DFT results

MgO [Fm-3m], vacancy of Mg next to a vacancy of O, charge +1, spin 1/2, about C4v symmetry, nucleus: Mg with 6 O at 2.00 to 2.24 Å, 2.24 Å from the atom with the most spin
functional: DD-PBE0 on HSE06 geometries
remark: the isotropic part lacks core polarization
isotropic part of the ²⁵Mg hyperfine tensor: 5.00 MHz
dipolar hyperfine constant b(²⁵Mg) with A∥ = a + 2b: -0.93 MHz